At the r2SCAN molecular dynamics level, the recoil ejection of As from the surface of bare GaAs(110) surface (As recoil of 10.06 eV, one trajectory, polar 50° from the outward normal, azimuth random among open directions, As outermost with 3 bonds to surface Ga atoms, 1.35 nm² cell, 0 K) shows a height of the As atom above its initial position at 139.68 fs of 3.50 Å and a height of the As atom above its initial position at 175.7 fs of 4.03 Å.